DFT results

[SevenNet-0 (machine-learned potential)] vanadium cobalt silicide VCo2Si3 [R3m]: C11 = 254.6 GPa, C12 = 166.6 GPa, C13 = 148.0 GPa, C33 = 192.7 GPa, C44 = -13.93 GPa
[r2SCAN] vanadium iron gallium nitride V2FeGaN [P4/mmm] (remark: doubtful: the cell is unstable against strain in DFT): C11 = 298.5 GPa, C12 = 207.6 GPa, C13 = 100.9 GPa, C33 = 339.3 GPa, C44 = 98.22 GPa
[WC] copper strontium selenide Cu2SrSe2 [P-3m1] (remark: doubtful: the cell is unstable against strain in DFT): C11 = 119.7 GPa, C12 = 48.31 GPa, C13 = 43.78 GPa, C33 = 122.6 GPa, C44 = -34.02 GPa
[PET-OMat-S (machine-learned potential)] intermetallic AuCuIn2 [P-6m2]: C11 = 67.67 GPa, C12 = 73.85 GPa, C13 = 52.97 GPa, C33 = 159.2 GPa, C44 = 17.50 GPa
[PET-OMAD-S (machine-learned potential)] barium calcium mercury arsenide BaCaHg2As2 [P-3m1]: C11 = 57.02 GPa, C12 = 67.15 GPa, C13 = 26.40 GPa, C33 = 45.82 GPa, C44 = 19.35 GPa
[MACE-MPA-0 (machine-learned potential)] AuPbBi [P3m1]: C11 = 39.95 GPa, C12 = 20.59 GPa, C13 = 8.83 GPa, C33 = 14.42 GPa, C44 = -0.23 GPa
[MACE-MPA-0 (machine-learned potential)] scandium manganese vanadium oxide Sc2MnVO6 [R3]: C11 = 26.55 GPa, C12 = 376.2 GPa, C13 = 103.6 GPa, C33 = 227.7 GPa, C44 = 43.59 GPa
[PET-MAD-S 1.6 (machine-learned potential)] KClF6 [R-3m]: C11 = 39.31 GPa, C12 = 16.93 GPa, C13 = 9.37 GPa, C33 = 41.51 GPa, C44 = -1.96 GPa
[PBEsol] Ba2BiSbO6 [R-3] (remark: doubtful: the cell is unstable against strain in DFT): C11 = -26.62 GPa, C12 = 337.1 GPa, C13 = 91.66 GPa, C33 = 186.1 GPa, C44 = -217.3 GPa
[PET-OMat-S (machine-learned potential)] tantalum aluminum germanide TaAlGe [I4mm]: C11 = 81.82 GPa, C12 = 184.1 GPa, C13 = 92.90 GPa, C33 = 222.5 GPa, C44 = 107.9 GPa
[PET-OMat-S (machine-learned potential)] intermetallic TiV15 [Pm-3m]: C11 = 220.2 GPa, C12 = 126.9 GPa, C44 = -0.45 GPa
[MACE-MPA-0 (machine-learned potential)] thallium ytterbium sulfide TlYbS2 [P63/mmc] (remark: doubtful: it relaxed to a cell whose proportions differ from the given one's by over 8%): C11 = 66.12 GPa, C12 = 31.64 GPa, C13 = 30.38 GPa, C33 = 74.29 GPa, C44 = -1.68 GPa
[PBEsol] thallium vanadium fluoride TlVF6 [R-3]: C11 = 5.60 GPa, C12 = 1.17 GPa, C13 = 1.18 GPa, C33 = 8.59 GPa, C44 = 3.80 GPa
[BEEF-vdW] La2CdZnBi2O2 [P-4m2]: C11 = 100.9 GPa, C12 = 31.78 GPa, C13 = 26.40 GPa, C33 = 58.49 GPa, C44 = 0.15 GPa
[r2SCAN] ScTaN2O [P4mm], under 10 GPa: C11 = 311.2 GPa, C12 = 114.3 GPa, C13 = 134.4 GPa, C33 = 138.6 GPa, C44 = -44.61 GPa
[PET-MAD-S 1.6 (machine-learned potential)] KIF [I4/mmm]: C11 = 38.66 GPa, C12 = 6.20 GPa, C13 = 13.44 GPa, C33 = 73.48 GPa, C44 = -1.39 GPa